{"formula": "product complex of the gas-phase protolysis Ru(C2H5)Cp(CO)2 + HCl → Ru(C2H5)Cl(CO)2 + CpH", "case": "multiplicity = 1", "xc": "ωB97M-V//ωB97X-D3(BJ)", "remark": "not checked against measurements", "298 K enthalpy referenced to the isolated reactants [kJ/mol]": 19.0}
{"formula": "amorphous mixed oxide of indium, gallium and zinc in the atomic proportions 3:2:1", "case": "In atom (neighbours O at 2.14, 2.15, 2.22 and 2.27 Å; H at 1.77 Å; nearest metal Ga at 2.98 Å; 1.77 Å from the defect) at an O vacancy holding one H (charge +1; as H on metal; the missing O was bonded to 2 In and 1 Zn; nearest metals In at 1.9 Å, Zn at 2.3 Å, In at 2.6 Å, Ga at 2.9 Å and Ga at 3.3 Å)", "xc": "LAK ΔSCF on r2SCAN geometries", "remark": "not checked against measurements; a learned potential made the glass; includes a lasting rearrangement of the glass; without the cell's charged background, about 0.2 eV higher per unit of positive charge", "In 3d chemical shift in binding energy, referenced to the average of all In sites in the defect-free film [eV]": 0.82}
{"formula": "wz-GaN with Ti and compensating vacancies on 18.8% and 6.25% of the cation lattice sites, respectively", "case": "zero stress, single Ga36Ti9N48 SQS, monodomain state", "xc": "r2SCAN+rVV10", "remark": "not checked against measurements", "piezoelectric coefficient e33 [C/m²]": 1.08, "piezoelectric coefficient e31 [C/m²]": -0.32, "piezoelectric coefficient e15 [C/m²]": -0.17, "e31,eff of a substrate-clamped thin film [C/m²]": -0.68}
{"formula": "one Ti atom on free-standing monolayer 1H-MoS2 with two S vacancies, one in each face and as close as they can be, at 2% biaxial tension", "xc": "rev-vdW-DF2 on r2SCAN+rVV10 geometries", "remark": "the same calculation in r2SCAN+rVV10 missed its lab check", "maximum binding energy over all sites, relative to the free atom (positive = bound) [eV]": 5.48, "transition-state energy for penetration relative to the free atom [eV]": -2.87, "energy at the global minimum site vs. adatom on the pristine sheet [eV]": -2.74, "transition-state energy for passing through the sheet, relative to an adatom on the pristine sheet [eV]": -0.13}